With DFT (r2SCAN), we obtain for YAsO3 (space group P21/m) an Y 4d electron count per atom (filled states) of 1.1, an occupied Y 4d band center relative to the valence band maximum of -3.63 eV, an As 4s electron count per atom (filled states) of 1.1, an occupied As 4s band center relative to the valence band maximum of -7.45 eV, an As 4p electron count per atom (filled states) of 1.7 and an occupied As 4p band center relative to the valence band maximum of -4.45 eV. With DFT (r2SCAN), we obtain for Au4 Ga4 Mg3 (space group Immm) an Au 5d electron count per atom (filled states) of 9.6, an Au 5d-band center vs. E$_{F}$ (occupied states) of -5.46 eV, a Ga 4s electron count per atom (filled states) of 1.4, a Ga 4s-band center vs. E$_{F}$ (occupied states) of -6.44 eV, a Ga 4p electron count per atom (filled states) of 2.5 and a Ga 4p-band center vs. E$_{F}$ (occupied states) of -3.80 eV.